Simulation summary

DLPNO-CCSD(T)/CBS//B3LYP-D4 plus ωB97M-V/SMD solvation predicts that the two-HF pathway for Si–N cleavage of the silicon nitride model cluster SiH(OH)2-NHSiH3 in water (3 additional explicit water molecules, 1 M preassociated etchant, associative pathway) (remark: this method missed its lab check; ωB97M-V's Si-N barriers are far below those from measured etch rates) has a Gibbs energy barrier at 25 °C (largest rise from the reactants or any minimum reached first) of 53.5 kJ/mol and a log10 of the Eyring rate per bond in s⁻¹ (25 °C, 1 mol/L of preassociated etchant) of 3.4.
ωB97M-V/C-PCM//B3LYP-D4 gives the aqueous cleavage of the Si-Si bond of SiF3-SiH3 (a cluster model of silicon) by NH2O⁻ (3 further explicit waters, etchant at 1 mol/L, associative path) (remark: this method missed its lab check) a Gibbs energy barrier at 25 °C (largest rise from the reactants or any minimum reached first) of 44.9 kJ/mol and a log10 of the Eyring rate per bond in s⁻¹ (25 °C, 1 mol/L of etchant) of 4.9.
ωB97M-V/C-PCM//B3LYP-D4 gives the aqueous cleavage of the Si-Si bond of SiH2(SiH3)-SiH3 (a cluster model of silicon) by HF (4 further explicit waters, etchant at 1 mol/L, direct path with no adduct) (remark: this method missed its lab check) a Gibbs energy barrier at 25 °C (largest rise from the reactants or any minimum reached first) of 117.6 kJ/mol and a log10 of the Eyring rate per bond in s⁻¹ (25 °C, 1 mol/L of etchant) of -7.8.
r²SCAN-D4/SMD//B3LYP-D4 gives the reaction of the OH⁻ anion with Si(GeH3)(OH)2–GeH3 (model compound for SiGe) that cleaves the Si–Ge linkage in water (no extra explicit H2O, [etchant] = 1 M, associative mechanism) (remark: this method missed its lab check; with so few waters the barrier may be far off; ωB97M-V's barriers for Ge and SiGe are far above those from measured etch rates) a Gibbs energy barrier at 25 °C (largest rise from the reactants or any minimum reached first) of 58.9 kJ/mol and a log10 of the Eyring rate per bond in s⁻¹ (25 °C, 1 mol/L of etchant) of 2.5.
ωB97M-V/C-PCM//B3LYP-D4 predicts that aqueous cleavage of the Hf-O bond in Hf(OH)3-OTi(OH)3 (cluster model of doped or mixed HfO2) by H2O2 with its O-O bond intact (with 3 extra explicit water molecules and 1 M etchant, route where the new group first attaches to the metal) (remark: this method missed its lab check; the metal has fewer neighbors than in many solids, so may react far more easily than its film; the metal may hold too few waters; ωB97M-V's barriers on metals are below measured ones; forms with a further bridge, which can be much lower, were left out) has a Gibbs energy barrier at 25 °C (largest rise from the reactants or any minimum reached first) of 68.3 kJ/mol and a log10 of the Eyring rate per bond in s⁻¹ (25 °C, 1 mol/L of etchant) of 0.8.
LC-ωPBE-D3(BJ)/SMD//B3LYP-D4 predicts that the breaking of the Si-O bond of Si(NH2)(OH)2-OSiH3 by HF together with HCl in water (silicon oxynitride cluster model) (3 additional explicit water molecules, 1 M preassociated etchant, associative pathway) (remark: this method missed its lab check; probably overstates the barrier, as another protonated group would leave first) has a Gibbs energy barrier at 25 °C (largest rise from the reactants or any minimum reached first) of 42.8 kJ/mol and a log10 of the Eyring rate per bond in s⁻¹ (25 °C, 1 mol/L of preassociated etchant) of 5.3.
ωB97M-V/SMD//B3LYP-D4 gives breaking of the Si-C linkage in Si(OH)F2-CH2SiH3 (model of SiC or SiCO) by two HF molecules, aqueous (3 additional explicit water molecules, 1 M preassociated etchant, associative pathway) (remark: this method missed its lab check; B3LYP-D4 and ωB97M-V disagree, so the saddle may be misplaced) a Gibbs energy barrier at 25 °C (largest rise from the reactants or any minimum reached first) of 132.7 kJ/mol and a log10 of the Eyring rate per bond in s⁻¹ (25 °C, 1 mol/L of preassociated etchant) of -10.5.
ωB97M-V/SMD//B3LYP-D4 predicts that the wet-etch step in which H3PO4 in water breaks the Ge-O bond of Ge(OH)3-OSiH3 (cluster model of the oxide formed on SiGe) (2 extra explicit H2O, [etchant] = 1 M, associative pathway) (remark: this method missed its lab check) has a Gibbs energy barrier at 25 °C (largest rise from the reactants or any minimum reached first) of 39.7 kJ/mol, a log10 of the Eyring rate per bond in s⁻¹ (25 °C, 1 mol/L of etchant) of 5.8 and a log10 of the second-order Eyring rate constant per bond in L mol⁻¹ s⁻¹ (25 °C, dilute limit) of 5.8.
ωB97M-V/C-PCM//B3LYP-D4 gives Si–N bond scission by aqueous HF/H3PO4 in the SiN_x model cluster Si(OH)2F-NHSiH3 (microsolvated by 3 additional H2O, c(preassociated etchant) = 1 mol/L, competing associative path, not the lowest path found) (remark: this method missed its lab check; ωB97M-V's Si-N barriers are far below those from measured etch rates) a Gibbs energy barrier at 25 °C (largest rise from the reactants or any minimum reached first) of 68.3 kJ/mol.
ωB97M-V/SMD//B3LYP-D4 gives Ge–H oxidation in Ge(GeH3)(SiH3)2–H (SiGe cluster model) by H2O2(aq) (single-step oxidation in 1 M etchant, 3 extra water molecules treated explicitly) (remark: this method missed its lab check; B3LYP-D4 and ωB97M-V disagree, so the saddle may be misplaced; probably too high, as this functional overestimates saddles with a long O-O bond; ωB97M-V's barriers for Ge and SiGe are far above those from measured etch rates) a Gibbs energy barrier at 25 °C (largest rise from the reactants or any minimum reached first) of 159.6 kJ/mol, a log10 of the Eyring rate per bond in s⁻¹ (25 °C, 1 mol/L of etchant) of -15.2 and a log10 of the second-order Eyring rate constant per bond in L mol⁻¹ s⁻¹ (25 °C, dilute limit) of -15.2.
PBE0-D3(BJ)/SMD//B3LYP-D4 gives breaking of the Si–O bond (Si(OH)2-O in ring Si(OH)2O(SiH2O)4, cluster model of SiO2) by the HF2⁻ anion in aqueous solution (3 extra explicit H2O, [etchant] = 1 M, associative pathway) (remark: this method missed its lab check; rough, as its top isn't a saddle) a Gibbs energy barrier at 25 °C (largest rise from the reactants or any minimum reached first) of 45.4 kJ/mol and a log10 of the Eyring rate per bond in s⁻¹ (25 °C, 1 mol/L of etchant) of 4.8.
LC-ωPBE-D3(BJ)/SMD//B3LYP-D4 gives the aqueous oxidation of the Si-Si bond of Si(OH)-Si at a corner of a ten-atom cage cut from silicon and capped with H, as on a (111) face (a cluster model of silicon) by H2O2 with HCl (3 further explicit waters, etchant at 1 mol/L, its parts already together, multistep oxidation) (remark: this method missed its lab check) a Gibbs energy barrier at 25 °C (largest rise from the reactants or any minimum reached first) of 135.5 kJ/mol and a log10 of the Eyring rate per bond in s⁻¹ (25 °C, 1 mol/L of preassociated etchant) of -11.0.
PBE0-D3(BJ)/SMD//B3LYP-D4 gives the reaction in water of the OH⁻ anion with the silicon nitride model compound Si(OH)3-NHSiH3 to break the Si–N bond (2 extra explicit H2O, [etchant] = 1 M, associative pathway) (remark: this method missed its lab check; ωB97M-V's Si-N barriers are far below those from measured etch rates) a Gibbs energy barrier at 25 °C (largest rise from the reactants or any minimum reached first) of 56.3 kJ/mol and a log10 of the Eyring rate per bond in s⁻¹ (25 °C, 1 mol/L of etchant) of 2.9.
ωB97M-V/SMD//B3LYP-D4 predicts that Si–O bond cleavage in Si(OH)3-OSi(OH)3 (a cluster model of SiO2) by H3PO4 in aqueous solution (microsolvated by 2 extra waters, 1 mol/L etchant, associative route, not the most favorable path found) (remark: this method missed its lab check) has a Gibbs energy barrier at 25 °C (largest rise from the reactants or any minimum reached first) of 70.5 kJ/mol.
ωB97M-V/C-PCM//B3LYP-D4 gives HF-induced splitting of Ge(OGeH3)2(OH)-OGeH3 (GeO2 model cluster) at its Ge–O bond with H3O⁺ as co-reactant under aqueous conditions (microsolvated by 3 additional H2O, c(preassociated etchant) = 1 mol/L, competing associative path, not the lowest path found) (remark: this method missed its lab check) a Gibbs energy barrier at 25 °C (largest rise from the reactants or any minimum reached first) of 37.8 kJ/mol.
PBE0-D3(BJ)/SMD//B3LYP-D4 predicts that the aqueous cleavage of the Si-N bond of Si(SiH3)3-NHSiH3 (a cluster model of silicon-rich nitride) by water (3 further explicit waters, in pure water, an alternative to the lowest path found, direct path with no adduct) (remark: this method missed its lab check; ωB97M-V's Si-N barriers are far below those from measured etch rates) has a Gibbs energy barrier at 25 °C (largest rise from the reactants or any minimum reached first) of 93.6 kJ/mol.
PBE0-D3(BJ)/SMD//B3LYP-D4 gives Si–C bond cleavage in the SiC or SiCO cluster model Si(OH)3-CH2SiH3 by HF in aqueous solution (6 more waters included explicitly, 1 mol dm⁻³ etchant, proceeds dissociatively) (remark: this method missed its lab check) a Gibbs energy barrier at 25 °C (largest rise from the reactants or any minimum reached first) of 154.3 kJ/mol and a log10 of the Eyring rate per bond in s⁻¹ (25 °C, 1 mol/L of etchant) of -14.2.
PBE0-D3(BJ)/SMD//B3LYP-D4 gives the aqueous oxidation of the Si-C bond in Si(OH)F2-CH2SiH3, a cluster model of SiC or SiCO, by the HO2⁻ anion (extra explicit H2O: 3, etchant: 1 mol/L, reaction type: multistep oxidation) (remark: this method missed its lab check; B3LYP-D4 and ωB97M-V disagree, so the saddle may be misplaced) a Gibbs energy barrier at 25 °C (largest rise from the reactants or any minimum reached first, even off the path) of 98.5 kJ/mol and a log10 of the Eyring rate per bond in s⁻¹ (25 °C, 1 mol/L of etchant) of -4.5.
ωB97M-V/C-PCM//B3LYP-D4 predicts that the wet-etch reaction in which liquid water breaks the Si-Si bond of silicon modeled as a SiH(SiH3)2-SiH3 cluster (cluster-continuum, 1 added explicit waters, pure H2O, direct pathway without adduct intermediate) (remark: this method missed its lab check; a structure keeps a stray imaginary mode) has a Gibbs energy barrier at 25 °C (largest rise from the reactants or any minimum reached first) of 166.1 kJ/mol and a log10 of the Eyring rate per bond in s⁻¹ (25 °C, in pure water) of -16.3.
ωB97M-V/SMD//B3LYP-D4 predicts that the aqueous cleavage of the Si-N bond of SiF3-NHBH2 (a cluster model of SiBN) by HF2⁻ (3 further explicit waters, etchant at 1 mol/L, associative path) (remark: this method missed its lab check; ωB97M-V's Si-N barriers are far below those from measured etch rates) has a Gibbs energy barrier at 25 °C (largest rise from the reactants or any minimum reached first) of 49.6 kJ/mol, a log10 of the Eyring rate per bond in s⁻¹ (25 °C, 1 mol/L of etchant) of 4.1 and a log10 of the second-order Eyring rate constant per bond in L mol⁻¹ s⁻¹ (25 °C, dilute limit) of 7.8.
r²SCAN-D4/SMD//B3LYP-D4 gives the aqueous cleavage of the Si-N bond of Si(SiH3)2(NH2)-NHSiH3 (a cluster model of silicon-rich nitride) by HF with H3O⁺ (3 additional explicit water molecules, 1 M preassociated etchant, associative pathway) (remark: this method missed its lab check; probably overstates the barrier, as another protonated group would leave first; rough, as its top isn't a saddle; ωB97M-V's Si-N barriers are far below those from measured etch rates) a Gibbs energy barrier at 25 °C (largest rise from the reactants or any minimum reached first) of 19.8 kJ/mol and a log10 of the Eyring rate per bond in s⁻¹ (25 °C, 1 mol/L of preassociated etchant) of 9.3.
r²SCAN-D4/SMD//B3LYP-D4 predicts that the reaction of HF and H3O⁺ with GeH(GeH3)(OH)-GeH3 in water breaking the Ge-Ge bond (cluster model of Ge) (3 additional explicit water molecules, 1 M preassociated etchant, associative pathway) (remark: this method missed its lab check; ωB97M-V's barriers for Ge and SiGe are far above those from measured etch rates) has a Gibbs energy barrier at 25 °C (largest rise from the reactants or any minimum reached first) of 143.5 kJ/mol and a log10 of the Eyring rate per bond in s⁻¹ (25 °C, 1 mol/L of preassociated etchant) of -12.3.
PBE0-D3(BJ)/SMD//B3LYP-D4 predicts that the aqueous cleavage of the Si-O bond of SiH(CH3)2-OSiH3 (a cluster model of a silylated oxide or low-k film) by HF with H3O⁺ (1 M pre-complexed etchant, +3 explicit H2O, direct reaction, no adduct formed) (remark: this method missed its lab check) has a Gibbs energy barrier at 25 °C (largest rise from the reactants or any minimum reached first) of 74.5 kJ/mol and a log10 of the Eyring rate per bond in s⁻¹ (25 °C, 1 mol/L of preassociated etchant) of -0.3.
ωB97M-V/C-PCM//B3LYP-D4 predicts that the reaction of the H2PO4⁻ anion with Si(OSiH3)(OH)F–OSiH3 (model compound for SiO2) that cleaves the Si–O linkage in water (3 extra explicit H2O, [etchant] = 1 M, associative pathway) (remark: this method missed its lab check) has a Gibbs energy barrier at 25 °C (largest rise from the reactants or any minimum reached first) of 39.1 kJ/mol and a log10 of the Eyring rate per bond in s⁻¹ (25 °C, 1 mol/L of etchant) of 5.9.
ωB97M-V/C-PCM//B3LYP-D4 gives the wet-etch reaction in which aqueous OH⁻ breaks the Si-Si bond of silicon modeled as a SiF3-Si(OH)3 cluster (3 extra explicit H2O, [etchant] = 1 M, associative pathway) (remark: this method missed its lab check) a Gibbs energy barrier at 25 °C (largest rise from the reactants or any minimum reached first) of 86.2 kJ/mol and a log10 of the Eyring rate per bond in s⁻¹ (25 °C, 1 mol/L of etchant) of -2.3.
LC-ωPBE-D3(BJ)/SMD//B3LYP-D4 gives the wet-etch step in which H3PO4 in water breaks the Ge-O bond of Ge(OH)F2-OSiH3 (cluster model of the oxide formed on SiGe) (3 extra explicit H2O, [etchant] = 1 M, associative pathway) (remark: this method missed its lab check) a Gibbs energy barrier at 25 °C (largest rise from the reactants or any minimum reached first, even off the path) of 38.1 kJ/mol and a log10 of the Eyring rate per bond in s⁻¹ (25 °C, 1 mol/L of etchant) of 6.1.
LC-ωPBE-D3(BJ)/SMD//B3LYP-D4 gives the reaction of the HF2⁻ anion with Ti(OH)3–OTi(OH)3 (model compound for TiO2) that cleaves the Ti–O linkage in water (microsolvated with 1 extra explicit H₂O, c(etchant) = 1 mol L⁻¹, new group adds to the metal first) (remark: this method missed its lab check; the metal has fewer neighbors than in many solids, so may react far more easily than its film; the metal may hold too few waters; with so few waters the barrier may be far off; ωB97M-V's barriers on metals are below measured ones; forms with a further bridge, which can be much lower, were left out) a Gibbs energy barrier at 25 °C (largest rise from the reactants or any minimum reached first) of 43.4 kJ/mol and a log10 of the Eyring rate per bond in s⁻¹ (25 °C, 1 mol/L of etchant) of 5.2.
ωB97M-V/C-PCM//B3LYP-D4 predicts that the Si-H bond of SiH2(SiH3)-H, a cluster model of Si, cleaved in water by HF2⁻ with NH4⁺ (3 additional explicit water molecules, 1 M preassociated etchant, associative pathway) (remark: this method missed its lab check) has a Gibbs energy barrier at 25 °C (largest rise from the reactants or any minimum reached first) of 78.6 kJ/mol and a log10 of the Eyring rate per bond in s⁻¹ (25 °C, 1 mol/L of preassociated etchant) of -1.0.
LC-ωPBE-D3(BJ)/SMD//B3LYP-D4 gives the aqueous cleavage of the Si-O bond of Si(OH)3-OAs(OH)2 (a cluster model of arsenic-doped oxide) by H3PO4 with H3O⁺ (3 additional explicit water molecules, 1 M preassociated etchant, associative pathway) (remark: this method missed its lab check) a Gibbs energy barrier at 25 °C (largest rise from the reactants or any minimum reached first) of 53.6 kJ/mol and a log10 of the Eyring rate per bond in s⁻¹ (25 °C, 1 mol/L of preassociated etchant) of 3.4.
LC-ωPBE-D3(BJ)/SMD//B3LYP-D4 gives the aqueous cleavage of the Si-O bond of Si(GeH3)3-OH (a cluster model of SiGe) by H3PO4 (3 further explicit waters, etchant at 1 mol/L, direct path with no adduct) (remark: this method missed its lab check) a Gibbs energy barrier at 25 °C (largest rise from the reactants or any minimum reached first) of 63.6 kJ/mol and a log10 of the Eyring rate per bond in s⁻¹ (25 °C, 1 mol/L of etchant) of 1.7.
LC-ωPBE-D3(BJ)/SMD//B3LYP-D4 predicts that Ta–O bond cleavage in TaO(OH)2-OTaO(OH)2 (a cluster model of Ta2O5) by HF in aqueous solution (with 6 extra explicit water molecules and 1 M etchant, route where the new group first attaches to the metal) (remark: this method missed its lab check; the metal has fewer neighbors than in many solids, so may react far more easily than its film; the metal may hold too few waters; ωB97M-V's barriers on metals are below measured ones; forms with a further bridge, which can be much lower, were left out) has a Gibbs energy barrier at 25 °C (largest rise from the reactants or any minimum reached first) of 63.3 kJ/mol and a log10 of the Eyring rate per bond in s⁻¹ (25 °C, 1 mol/L of etchant) of 1.7.
LC-ωPBE-D3(BJ)/SMD//B3LYP-D4 gives NH3-assisted hydrolysis of the Si–N bond in the silicon nitride cluster model Si(NH2)2(OH)-N(SiH3)2 in aqueous solution (microsolvated by 3 extra waters, 1 mol/L etchant, associative route, not the most favorable path found) (remark: this method missed its lab check; ωB97M-V's Si-N barriers are far below those from measured etch rates) a Gibbs energy barrier at 25 °C (largest rise from the reactants or any minimum reached first) of 96.6 kJ/mol.